{"formula": "ZnSnO3", "sg": "R32", "case": "neutral F interstitial, periodic cell with 40 atoms", "xc": "AK13", "total magnetization of the cell [μ_B]": 1, "maximum local spin moment [μ_B]": 0.077}
{"formula": "orthorhombic perovskite LaGaO3", "case": "Hg replacing Ga, substitution level 1/8", "xc": "r²SCAN+rVV10", "total magnetization of the cell [μ_B]": 1, "maximum local spin moment [μ_B]": 0.246}
{"formula": "ordered Cs0.4Li0.6I", "sg": "C2/m", "case": "Te replacing I (3-fold site), x_Te = 10%", "xc": "r²SCAN+D4", "total magnetization of the cell [μ_B]": 1, "maximum local spin moment [μ_B]": 0.519}
{"formula": "ZnS", "sg": "P3m1", "case": "C replacing S (site 8 of 8), substitution level 1/24", "xc": "DFT-PBEsol", "remark": "doubtful: the moment doesn't fit the electron count, so bands are partly filled on this k-mesh", "total magnetization of the cell [μ_B]": 1.75, "maximum local spin moment [μ_B]": 0.581}
{"formula": "B-type Sc2O3", "sg": "C2/m", "case": "V substituting for Sc (site 3 of 3), 1 in 12", "xc": "DFT-r2SCAN", "total magnetization of the cell [μ_B]": 2}
{"formula": "ordered Mg0.75Hg0.25S", "sg": "Pmn21", "case": "Ag replacing Mg (site 2 of 2), substitution level 1/12", "xc": "DFT-PBEsol", "total magnetization of the cell [μ_B]": 1, "maximum local spin moment [μ_B]": 0.200}
{"formula": "RbAgO2", "sg": "Pmmm", "case": "N replacing O, substitution level 1/16", "xc": "TASK", "total magnetization of the cell [μ_B]": 0.999, "maximum local spin moment [μ_B]": 0.850}
{"formula": "La3ScO6", "sg": "Cmc21", "case": "H replacing O (site 1 of 4), substitution level 1/24", "xc": "DFT-HSE06", "total magnetization of the cell [μ_B]": 1, "maximum local spin moment [μ_B]": 0.139}
{"formula": "Ga6NP2As3", "sg": "C2", "case": "neutral As interstitial, periodic cell with 36 atoms", "xc": "DFT-HSE06", "remark": "doubtful", "total magnetization of the cell [μ_B]": 1}
{"formula": "ordered W0.25Mo0.75Se2", "sg": "P-6m2", "case": "Sc replacing W, substitution level 1/4", "xc": "r²SCAN+D3(BJ)", "total magnetization of the cell [μ_B]": 0.979, "maximum local spin moment [μ_B]": 0.181}
{"formula": "Gd3InO6", "sg": "Cmc21", "case": "Hg replacing In, substitution level 1/4", "xc": "DFT-r2SCAN", "total magnetization of the cell [μ_B]": 83, "maximum local spin moment [μ_B]": 6.921}
{"formula": "Cu2Al2SSe3", "sg": "C2", "case": "Co replacing Cu, x_Co = 12.5%", "xc": "DFT (LDA)", "total magnetization of the cell [μ_B]": 2, "maximum local spin moment [μ_B]": 1.748}
{"formula": "PbZnTe2", "case": "neutral Zn vacancy in a sheet, periodic cell with 36 atoms", "xc": "PBEsol+D3", "remark": "doubtful", "total magnetization of the cell [μ_B]": 0.001}
{"formula": "AlSBr", "sg": "C2/m", "case": "neutral S-on-Br antisite, 36-atom cell", "xc": "rVV10", "remark": "doubtful", "total magnetization of the cell [μ_B]": 0.333, "maximum local spin moment [μ_B]": 0.279}
{"formula": "Bi2O2ClBr", "sg": "P4mm", "case": "Pb replacing Bi (site 2 of 2), substitution level 1/8", "xc": "LAK", "total magnetization of the cell [μ_B]": 1, "maximum local spin moment [μ_B]": 0.209}
{"formula": "LiMnPO5", "sg": "P-1", "case": "neutral Mn vacancy (site 2 of 2), periodic cell with 32 atoms", "xc": "MS2", "remark": "doubtful: the moment doesn't fit the electron count, so bands are partly filled on this k-mesh", "total magnetization of the cell [μ_B]": 0.527, "maximum local spin moment [μ_B]": 2.317}
{"formula": "Ca3WO6", "sg": "R-3", "case": "Br substituting for O (site 2 of 2), 1 in 24", "xc": "DFT-PBEsol", "total magnetization of the cell [μ_B]": 1, "maximum local spin moment [μ_B]": 0.144}
{"formula": "CaMoO4", "sg": "C2/m", "case": "Na substituting for Ca (site 1 of 2), 1 in 4", "xc": "DFT-PBEsol", "total magnetization of the cell [μ_B]": 1, "maximum local spin moment [μ_B]": 0.232}
{"formula": "alpha-cristobalite GeO2", "case": "Fe replacing Ge, substitution level 1/8", "xc": "LDA+U", "total magnetization of the cell [μ_B]": 4.001, "maximum local spin moment [μ_B]": 3.620}
{"formula": "Sr2ScO3Cl", "sg": "P4/nmm", "case": "neutral Cu interstitial, periodic cell with 28 atoms", "xc": "DD-RSH-CAM", "remark": "doubtful: a hybrid seldom loses a moment, so this one has probably kept a false state from its start", "total magnetization of the cell [μ_B]": 0.000, "maximum local spin moment [μ_B]": 0.000}
{"formula": "SnGe2Si3N8", "sg": "R-3m", "case": "O replacing N (next to 1 Ge and 3 Si), substitution level 1/16", "xc": "GAM", "total magnetization of the cell [μ_B]": 0.952, "maximum local spin moment [μ_B]": 0.329}
{"formula": "kyanite (Al2SiO5)", "sg": "P-1", "case": "Fe substituting for Si (site 2 of 2), 1 in 4", "xc": "rSCAN", "total magnetization of the cell [μ_B]": 4, "maximum local spin moment [μ_B]": 3.280}
{"formula": "YInI6", "case": "neutral Y vacancy in a sheet, periodic cell with 32 atoms", "xc": "r²SCAN+D3(BJ)", "total magnetization of the cell [μ_B]": 3, "maximum local spin moment [μ_B]": 0.379}
{"formula": "2H-BaNiO3", "sg": "P63/mmc", "case": "Ca replacing Ni, substitution level 1/6", "xc": "DFT-PBEsol", "total magnetization of the cell [μ_B]": 1.973, "maximum local spin moment [μ_B]": 0.240}
{"formula": "yavapaiite-type BaZrP2O8", "case": "F replacing O (site 3 of 3), substitution level 1/24", "xc": "WC", "total magnetization of the cell [μ_B]": 1, "maximum local spin moment [μ_B]": 0.652}
{"formula": "RbFeS2O8", "sg": "P-3", "case": "neutral Fe interstitial, periodic cell with 36 atoms", "xc": "DFT-r2SCAN", "remark": "not the ground state", "total magnetization of the cell [μ_B]": 17}
{"formula": "beta-GaSe", "sg": "P63/mmc", "case": "Na substituting for Se, 1 in 16", "xc": "rVV10", "remark": "doubtful: the moment doesn't fit the electron count, so bands are partly filled on this k-mesh", "total magnetization of the cell [μ_B]": 0.778, "maximum local spin moment [μ_B]": 0.064}
{"formula": "CdI2-type HfS2", "case": "Ir replacing Hf, substitution level 1/9", "xc": "TASK", "total magnetization of the cell [μ_B]": 1, "maximum local spin moment [μ_B]": 0.412}
{"formula": "Cd2HgS3", "sg": "Cm", "case": "Cu replacing Cd (site 4 of 4), substitution level 1/12", "xc": "DFT-PBEsol", "remark": "doubtful", "total magnetization of the cell [μ_B]": 0.243, "maximum local spin moment [μ_B]": 0.078}
{"formula": "ferroelectric LiNbO3", "sg": "R3c", "case": "Ca substituting for Nb, 1 in 8", "xc": "vdW-DF-C09", "total magnetization of the cell [μ_B]": 3, "maximum local spin moment [μ_B]": 0.682}
{"formula": "W2Mo2STe7", "sg": "P1", "case": "Bi replacing Te (site 6 of 7), substitution level 1/14", "xc": "DFT (LDA)", "remark": "doubtful", "total magnetization of the cell [μ_B]": 0.333, "maximum local spin moment [μ_B]": 0.091}
{"formula": "zircon GdVO4", "case": "Ba replacing Gd, substitution level 1/6", "xc": "BEEF-vdW", "remark": "doubtful", "total magnetization of the cell [μ_B]": 34.49, "maximum local spin moment [μ_B]": 6.760}